Computed values

## BGaTi in P$\bar{6}$m2, +0.5% isotropic strain within the (0001) plane
OFR2 results
electronic DOS in a window of about ±0.2 eV centered on the Fermi energy: 0.162 states/eV per atom
mean Fermi velocity ⟨v$_{F}$⟩: 3.101 10⁵ m/s
strain energy E$_{s}$: 0.676 meV atom⁻¹
half-trace of the in-plane stress tensor (compression negative): 2.172 GPa

## Ba$_{2}$InO$_{4}$ in I4/mmm
WC results
electronic DOS in a window of about ±0.2 eV centered on the Fermi energy: 1.165 states/eV per atom

## Cu$_{2}$Pd$_{3}$W in P4/mmm
MS-PBEl results
electronic DOS in a window of about ±0.2 eV centered on the Fermi energy: 0.559 states/eV per atom

## RuTa$_{3}$ in Fm$\bar{3}$m
DFT (LDA) results
electronic DOS in a window of about ±0.2 eV centered on the Fermi energy: 0.547 states/eV per atom
mean Fermi velocity ⟨v$_{F}$⟩: 5.515 10⁵ m/s

## N$_{5}$W$_{3}$Zr$_{2}$ in P$\bar{6}$m2
hybrid DFT (HSE06) results
electronic DOS in a window of about ±0.2 eV centered on the Fermi energy: 0.175 states/eV per atom

## manganese silicide in Pm$\bar{3}$m
rSCAN results
electronic DOS in a window of about ±0.2 eV centered on the Fermi energy: 0.910 states/eV per atom
mean Fermi velocity ⟨v$_{F}$⟩: 4.226 10⁵ m/s

## CuRhRuTa in F$\bar{4}$3m
DFT (r2SCAN) results
electronic DOS in a window of about ±0.2 eV centered on the Fermi energy: 1.047 states/eV per atom
mean Fermi velocity ⟨v$_{F}$⟩: 2.763 10⁵ m/s

## Ag$_{4}$LaZn$_{2}$ in I4/mmm, constrained to the LaAg$_{4}$Al$_{2}$ lattice
WC results
electronic DOS in a window of about ±0.2 eV centered on the Fermi energy: 0.490 states/eV per atom

## Mg2ScAg in P4mm, on the lattice of Mg2ScCu
hybrid DFT (HSE06) results
electronic DOS in a window of about ±0.2 eV centered on the Fermi energy: 0.391 states/eV per atom
mean Fermi velocity ⟨v$_{F}$⟩: 8.114 10⁵ m/s

## Al$_{2}$Ti$_{5}$ in C2/m, under an applied pressure of 12 GPa
optB88-vdW results
electronic DOS in a window of about ±0.2 eV centered on the Fermi energy: 1.003 states/eV per atom

## CaPPt in I4$_{1}$md
TM results
electronic DOS in a window of about ±0.2 eV centered on the Fermi energy: 0.318 states/eV per atom

## CNb$_{2}$Si in Pmn2$_{1}$
rev-vdW-DF2 results
electronic DOS in a window of about ±0.2 eV centered on the Fermi energy: 0.365 states/eV per atom